Q: What does PET-OMat-S (machine-learned potential) give for InAl2N2As (P3m1)?
A: The volume is 15.6 Å^3/atom.

Q: What does PBE give for HgZnSSe (R3m) (at 2 GPa)?
A: The lowest zone-centre optic mode frequency (negative when imaginary) is 29.08 cm-1.

Q: What does PET-MAD-S 1.6 (machine-learned potential) give for Cd3SeTe2 (P-3m1) (at 1.5 GPa)?
A: The volume is 25.7 Å^3/atom.

Task: estimate the PBEsol result for MoP (P-6m2) (-2% uniaxial strain along [11-20]).
Answer: unit cell dimension c 3.186 Å, density 7.535 g/cm³, mean nearest-neighbour distance 2.429 Å, distance from phosphorus to the closest atom in its first coordination shell 2.429 Å, distance from P to its farthest first-shell neighbor 2.440 Å and average lateral strain 0.502 %
As measured, unstrained MoP (P-6m2) has a density of 7.34 g/cm³. As measured, unstrained MoP (WC type, P-6m2) has a = 3.23, c = 3.2 Å.

Q: What does PBE give for Pt4S3Se4Te (Pm) (remark: doubtful: the gap is so narrow that the bands may be crossed or inverted)?
A: The computed energy gap is 0.08 eV.

Task: estimate the RPBE result for Ga2B3N3P2 (Cm) (at 15 GPa).
Answer: computed minimum vertical band gap 1.861 eV

Q: What does LDA give for CdCuO2 (P-4m2) (remark: without LO-TO splitting)?
A: The highest optical phonon frequency at Γ is 603 cm-1.

Q: What does AM05 give for TiNbN2 (C2/m) (-0.75% uniaxial strain along [010])?
A: The volume is 9.9 Å^3/atom.

Task: estimate the PBE result for LaFe3Sn2 (P6/mmm) (+0.8% biaxial strain in the (0001) plane).
Answer: total magnetic moment per atom 1.02 Bohr magnetons per atom

Q: What does PBEsol give for BaCdW2O8 (I-4)?
A: The volume is 14.5 Å^3/atom.

Q: What does LDA give for As (Pm-3m)?
A: The longitudinal wave velocity of the polycrystalline aggregate is 4.841 km/s, the shear sound speed (polycrystalline) is 2.580 km/s and the elastic-constant Debye temperature T_D is 320.8 K.
Experimentally, As (rhombohedral, R-3m) has a Debye temperature of 282 K.

Task: estimate the SevenNet-l3i5 (machine-learned potential) result for Ba3LaSi8 (Cmmm).
Answer: bulk elastic modulus 59 GPa

Q: What does PBEsol give for Al3InP4 (P-43m) (-0.5% uniaxial strain along [001])?
A: The E_strained − E_unstrained is 0.138 meV per atom and the σ (uniaxial, tension positive) is -0.371 GPa.

Task: estimate the PBE result for Si7C4Ge3 (Cm) (+3% uniaxial strain along [001]).
Answer: distance from Si to its farthest first-shell neighbor 2.039 Å and average lateral strain -0.890 %

Task: estimate the PBE result for Ti2Al3C4 (P63/mmc).
Answer: lattice constant a 3.255 Å, unit cell dimension c 21.34 Å, density 3.813 g/cm³, mean nearest-neighbour distance 2.047 Å, distance from aluminum to the closest atom in its first coordination shell 1.879 Å and distance from Al to its farthest first-shell neighbor 2.047 Å

Q: What does LDA give for rhombohedral double perovskite Ba2BiTaO6 (-1% biaxial strain in the (0001) plane)?
A: The m_h* (harmonic average over directions) is 0.405 m_e, the E_strained − E_unstrained is 2.408 meV per atom and the average in-plane stress (tensile positive) is -2.522 GPa.

Q: What does HSE06@PBE give for MgCdTe2 (R3m) (-3% biaxial strain in the (0001) plane)?
A: The computed minimum vertical band gap is 2.110 eV.

Q: What does revPBE give for Pb2TiSnO6 (I4mm) (+1.5% biaxial strain in the (001) plane)?
A: The CBM effective mass is 0.81 m_e.

Task: estimate the r2SCAN+rVV10 result for Bi2Te3-type In2Te3 (R-3m).
Answer: DOS within ~0.2 eV of E_F 0.228 states/eV per atom

Task: estimate the LDA result for HfZrSi2O8 (I-4m2) (+3% biaxial strain in the (001) plane, other dimensions held).
Answer: E_strained − E_unstrained 27.79 meV per atom and average in-plane stress (tensile positive) 12.80 GPa

Q: What does r²SCAN give for CuAlTi2O6 (R3) (-1% uniaxial strain along [1-100])?
A: The E_strained − E_unstrained is 0.766 meV per atom and the σ (uniaxial, tension positive) is -2.514 GPa.

Task: estimate the rVV10 result for WMo3S3Te5 (Cm) (+1.2% shear strain between [010] and [001]).
Answer: m_h* (harmonic average over directions) 1.917 m_e, E_strained − E_unstrained 0.570 meV per atom and stress in shear 0.644 GPa

Q: What does PBE give for LaScTa2O8 (P2)?
A: The computed minimum vertical band gap is 4.143 eV.

Task: estimate the PBE result for HfCrTiN3 (P3m1) (remark: not the ground state; doubtful: it includes the strain energy of another functional's geometry).
Answer: enthalpy of formation -1.46 eV per atom